r²SCAN+rVV10 gives Ti incorporated on the Ga sublattice (Ti_Ga) in wurtzite GaP (1/18 substitution) a substitution energy of 0.49 eV.
SOGGA gives W substituting for Ge in β-MoGe2 in I4/mmm (1 in 18) (remark: doubtful: it includes the strain energy of another functional's geometry) a substitution energy of 2.85 eV.
rVV10 gives O incorporated on the S sublattice (O_S) (2-fold site) in Tl4ZrS4 in C2/m (1/12 substitution) a substitution energy of -1.86 eV.
LDA predicts that K incorporated on the La sublattice (K_La) in Mg2LaAg in F-43m (1/8 substitution) (remark: doubtful: it includes the strain energy of another functional's geometry) has a substitution energy of 1.91 eV.
r²SCAN predicts that Nb incorporated on the vanadium sublattice (Nb_V) in L12 VRh3 (1/8 substitution) has a substitution energy of -0.52 eV.
HSE06 predicts that Hf incorporated on the Sc sublattice (Hf_Sc) in ScRuGa5 in P4/mmm (1/4 substitution) has a substitution energy of 0.45 eV.
BEEF-vdW gives Nb incorporated on the Ti sublattice (Nb_Ti) in TiTaWAl in F-43m (1/8 substitution) a substitution energy of 0.63 eV.
r²SCAN predicts that Pb incorporated on the Li sublattice (Pb_Li) (site 2 of 2) in Li3AlGa2O6 in C2/m (1/12 substitution) has a substitution energy of 8.60 eV.
r²SCAN-L gives Hf incorporated on the Zr sublattice (Hf_Zr) in Zr3TiWSi3 in P-6c2 (1/12 substitution) (remark: doubtful: it includes the strain energy of another functional's geometry) a substitution energy of 0.09 eV.
SevenNet-l3i5 (machine-learned potential) gives Bi incorporated on the Mo sublattice (Bi_Mo) (site 1 of 2) in WMoSeTe3 in P3m1 (1/6 substitution) (remark: doubtful: it includes the strain energy of another functional's geometry) a substitution energy of 2.60 eV.
GGA-PBEsol gives P substituting for O in antiperovskite Ba3SnO in Pm-3m (1 in 8) (remark: doubtful) a substitution energy of 4.86 eV.
r²SCAN-L gives Zr incorporated on the Hf sublattice (Zr_Hf) in Hf2TaNbGe2 in Immm (1/10 substitution) (remark: doubtful: it includes the strain energy of another functional's geometry) a substitution energy of -0.26 eV.
r²SCAN predicts that Sb substituting for Si (site 3 of 3) in Nb5Si3 in Fmmm (1 in 12) has a substitution energy of 2.67 eV.
GGA-PBEsol gives Nb incorporated on the Ta sublattice (Nb_Ta) in TaFe in Pm-3m (1/16 substitution) a substitution energy of 0.22 eV.
r²SCAN predicts that Sb substituting for Mo in BaMoO3 in P63/mmc (1 in 8) (remark: doubtful: two programs disagree under PBEsol) has a substitution energy of 3.54 eV.
r²SCAN gives Al incorporated on the Zn sublattice (Al_Zn) in KZnSb in P-6m2 (1/8 substitution) a substitution energy of 0.87 eV.
r²SCAN predicts that Cd incorporated on the In sublattice (Cd_In) in Zn2InPN4 in Pmn21 (1/4 substitution) has a substitution energy of 1.95 eV.
PET-OMat-S (machine-learned potential) predicts that Te substituting for P in PuP in Fm-3m (1 in 16) has a substitution energy of 0.60 eV.
HSE06 gives In substituting for Hg (site 4 of 4) in Hg3Se2Te in Pmm2 (1 in 12) (remark: doubtful) a substitution energy of -0.45 eV.
HSE06 gives Si incorporated on the Al sublattice (Si_Al) in TiAuAl in I4mm (1/9 substitution) a substitution energy of 0.35 eV.
HSE06 predicts that N incorporated on the O sublattice (N_O) (next to 1 Ge, 1 Hf and 1 Sn) in HfSnGe2O8 in C2/m (1/24 substitution) has a substitution energy of 4.91 eV.
GGA-PBEsol predicts that Li incorporated on the Be sublattice (Li_Be) in Sr3BeN2O in P4/mmm (1/4 substitution) has a substitution energy of 2.58 eV.
rVV10 gives Sn incorporated on the Mo sublattice (Sn_Mo) in epsilon-MoO3 (1/8 substitution) a substitution energy of 6.19 eV.
r²SCAN+D3(BJ) gives P incorporated on the Se sublattice (P_Se) (site 3 of 3) in TiMo3S5Se3 in P3m1 (1/9 substitution) a substitution energy of 1.37 eV.